First-principles data

| Formula | Symmetry | Case | Theory | Remark | Result |
|---|---|---|---|---|---|
| MnFe(PO4)2 | Pmn21 | (100) surface, ending in 2 O over MnFeP2O4, from the bulk band edges | HSE06 hybrid DFT | - | E$_{vac}$ − E$_{CBM}$ 6.1 eV |
| Be4Te3Se | P-4m2 | I on Te's site, site 2f at 0.5 0.5 0.26, in the growth that favours it most | r²SCAN with HSE06 band edges | - | defect formation energy ΔH$_D$,q (q = +1, E$_F$ = E$_V$) -0.08 eV; defect formation energy ΔH$_D$,q (q = -1, E$_F$ = E$_V$) 4.50 eV |
| In2GeSe | I-42d | Ge on In's site | r²SCAN+rVV10 with HSE06 band edges | - | (0/+1) CTL above the VBM 0.48 eV; (0/+1) CTL below the CBM 0.00 eV |
| tetragonal Ba$_2$CaWO$_6$ | I4/m | N substituting for O, 4e (0, 0, 0.27) | r²SCAN with HSE06 band edges | further charges may be stable | number of unpaired electrons (q = +3) 0.00; number of unpaired electrons (q = +2) 1; number of unpaired electrons (q = +1) 0.00; number of unpaired electrons (q = -1) 0.00 |
| hexagonal Yb$_3$AuIn$_3$Ge$_2$(0001) surface | P-62m | top layer In$_3$Ge$_2$, then Yb$_3$Au and, on the other side, top layer Yb$_3$Au, then In$_3$Ge$_2$ | r2SCAN meta-GGA | - | mean surface energy γ 1.31 J/m^2; mean direction-averaged surface stress (tensile positive) 1.0 N/m |
| orthorhombic Ba$_4$Ru$_3$O$_{10}$(010) surface | Cmce | top layer O, then Ba and RuO | r2SCAN meta-GGA | - | local moment on the ruthenium atoms nearest the surface 1.06 Bohr magnetons |
| NaPO3NH3 | P63 | O vacancy | r²SCAN with HSE06 band edges | further charges may be stable | number of unpaired electrons (q = +2) 0.00; number of unpaired electrons (q = +1) 1; number of unpaired electrons (q = 0) 0.00 |
| YSc5N6 | C2/m | interstitial Sc | HSE06 hybrid DFT | further charges may be stable | (+2/+3) CTL above the VBM 0.95 eV; (+2/+3) CTL below the CBM 0.00 eV; (+1/+2) CTL above the VBM 0.95 eV; (+1/+2) CTL below the CBM 0.00 eV; (0/+1) CTL above the VBM 0.95 eV; (0/+1) CTL below the CBM 0.00 eV |
| LaCuSi | P63/mmc | (0001) surface, ending in half a plane of La over CuSi | r2SCAN meta-GGA | - | half the trace of the surface stress tensor (tensile positive) 0.5 N/m |
| tetragonal In$_2$Se$_2$S | I4$_1$md | F substituting for S, under the most favorable growth conditions for the defect | r²SCAN+rVV10 with HSE06 band edges | - | defect formation energy ΔH$_D$,q (q = +1, E$_F$ = E$_V$) -0.29 eV; defect formation energy ΔH$_D$,q (q = -1, E$_F$ = E$_V$) 3.01 eV |
| monoclinic HfO2 | P21/c | Si on Hf's site next to Sr on Hf's site | PBE0 | the host may rearrange around Si_Hf–Sr_Hf(0) | (−2/0) CTL above the VBM 2.01 eV |
| rhombohedral In$_3$AlO$_6$ | R-3 | Sn substituting for In | DD-RSH-CAM | further charges may be stable | (0/+1) CTL above the VBM 4.52 eV; (0/+1) CTL below the CBM 0.03 eV |
| hexagonal CeCo₃B₂(101̄1) slab | P6/mmm | outermost layer a half-occupied layer of Co, subsurface B | r2SCAN meta-GGA | - | work function φ 3.6 eV |
| chalcopyrite ZnGeAs$_2$ | - | neutral vacancy on the Zn sublattice, Zn-rich regime | r2SCAN meta-GGA | - | defect formation energy (no ionic relaxation) 2.72 eV; ΔM$_{tot}$ 0.0 Bohr magnetons |
| wurtzite BeO | P63mc | Be vacancy | HSE06 hybrid DFT | - | (0/+1) CTL above the VBM 1.19 eV; (0/+1) CTL below the CBM 8.38 eV; (−1/0) CTL above the VBM 1.77 eV; (−1/0) CTL below the CBM 7.80 eV; (−2/−1) CTL above the VBM 2.38 eV; (−2/−1) CTL below the CBM 7.19 eV |
| delafossite YbAgO$_2$(01-12) surface | - | top layer O, then YbAg, from the bulk band edges | HSE06 hybrid DFT | - | ionization potential 6.0 eV |
| cubic Ru$_2$HfSi(110) surface | Fm-3m | top layer Ru$_2$HfSi, then Ru$_2$HfSi, from the bulk band edges | r2SCAN meta-GGA | - | E$_{vac}$ − E$_{CBM}$ 3.4 eV |
| orthorhombic InAl$_2$N$_3$(110) surface | Cmc2$_1$ | top layer InAlN, then N | r2SCAN meta-GGA | - | perpendicular relaxation of the outermost indium atoms away from the slab's central plane -0.07 angstrom; perpendicular relaxation of the outermost nitrogen atoms away from the slab's central plane -0.02 angstrom; perpendicular relaxation of the outermost aluminum atoms away from the slab's central plane -0.25 angstrom |
| tetragonal InGaN$_2$(110) surface | I-42d | top layer N, then InGa | r2SCAN meta-GGA | - | perpendicular relaxation of the outermost nitrogen atoms away from the slab's central plane 0.02 angstrom |
| chalcopyrite GaAlAs$_2$ | I-42d | vanadium substituting for Ga | r²SCAN with HSE06 band edges | - | number of unpaired electrons (q = 0) 2; number of unpaired electrons (q = -1) 3 |
| orthorhombic Ra$_2$B$_5$O$_9$I | Pnn2 | vacancy on the O sublattice, 4c site (0.23, 0.3, 0.05) | HSE06 hybrid DFT | further charges may be stable | (0/+2) CTL above the VBM 3.18 eV; (0/+2) CTL below the CBM 2.17 eV |
| CaCTeO5 | Pbca | (010) surface, ending in O over Ca, from the bulk band edges | r2SCAN meta-GGA | - | E$_{vac}$ − E$_{CBM}$ 2.3 eV |
| sulvanite-type Cu$_3$TaS$_4$ | P-43m | N substituting for S | HSE06 hybrid DFT | - | (−1/0) CTL above the VBM 0.75 eV; (−1/0) CTL below the CBM 2.17 eV |
| AgScP2Se6 | P-31c | As on Se's site | r²SCAN+rVV10 with HSE06 band edges | further charges may be stable | spectral width of the emission at T = 300 K (e⁻ capture, initial q = 0) 0.32 eV |